First-principles data

Calculations on monoclinic Zn₂As₂O₇ in C2/m, No. 12 (-1.2% isotropic strain within the (010) plane) with DFT-PBE yield a calculated band gap Eg of 1.79 eV. Calculations on rhombohedral KO₃Br in R3m, No. 160 with DFT-PBEsol yield an electron band mass of 0.65 m₀.